Simulation summary

formula, symmetry, functional, result
Hf1 Mg1 O5 Sr2, No. 46, HSEsol, V/N 14.3 Å^3/atom
As1 Rb1 S2 Y2, No. 164, r2SCAN, formation energy -2.04 eV atom⁻¹